Simulation summary

We ran GGA-PBE on Bi2Mo3Zr3 [R32, #155] (-3% (0001) biaxial strain, out-of-plane dimension fixed) and found that its mean distance to the nearest neighbour is 2.728 Å, its shortest distance from Bi to its first shell of neighbours is 2.938 Å and its longest distance from Bi to its first shell of neighbours is 2.993 Å.